Simulation summary

* NbSe2H (R3m): HSE06+D3(BJ) computed band gap 1.67 eV
* CdY2Ag (P4/mmm), (001) biaxial strain, ε = -1.2%: HISS softest optical mode frequency at q = 0 (negative if unstable) 74.73 cm^-1
* MgGePN (I212121): GGA-PBEsol bulk modulus K 89 GPa
* BaAu2PbTe4 (I222): rev-vdW-DF2 softest optical mode frequency at q = 0 (negative if unstable) 16.91 cm^-1
* NbNiIrPt (Pmmm): r2SCAN meta-GGA (remark: without LO-TO splitting) highest phonon wavenumber at q = 0 (without LO–TO splitting) 193 cm^-1
* TaPtCu (P-6m2): MACE-MPA-0 (machine-learned potential) elastic modulus C44 41.26 GPa, νH 0.358, vL (polycrystal) 4.564 km s⁻¹, polycrystalline transverse sound velocity 2.148 km s⁻¹, θD^el 291.1 K
* LaNiGa (P4/nmm): DFT-LDA electronic DOS in a window of about ±0.2 eV centered on the Fermi energy 0.645 states/eV per atom
* scheelite strontium tungstate (I4_1/a): optPBE-vdW volume 15.2 Å³ per atom
* In2NAs (Pmc2_1): r2SCAN-L volume 21.5 Å³ per atom
* Ag2VPO6 (C2/m): r2SCAN meta-GGA direction-averaged optical dielectric constant 4.592, long-wavelength index of refraction (isotropic average) 2.143
* Ti3Mn2Fe (P4/mmm): GGA-PBEsol electronic DOS in a window of about ±0.2 eV centered on the Fermi energy 0.842 states/eV per atom, spin polarisation in the vicinity of the Fermi level -30.39 %, largest local magnetic moment (spin contribution) 0.721 Bohr magnetons
* N3Cl (chlorine azide) (Cmc2_1), at a pressure of 8 GPa: PET-OMAD-S+D3(BJ) (machine-learned potential) softest optical mode frequency at q = 0 (negative if unstable) 109.9 cm^-1
* GeSe2 (P41212): HSE06 hybrid DFT computed lowest direct bandgap 2.475 eV; vs observed: GeSe2 (P21/c): band gap 2.5 eV (crystalline)
* Ba2STe (R-3m): DD-r2SCANH computed band gap 2.86 eV
* Pb2Sn2Se2TeS (Cm), uniaxial [010] strain of +1.6%, laterally clamped: PET-OMAD-S (machine-learned potential) (remark: without LO-TO splitting) highest phonon wavenumber at q = 0 (without LO–TO splitting) 159 cm^-1
* Mg4SeTe3 (R3m): optB88-vdW computed band gap 1.95 eV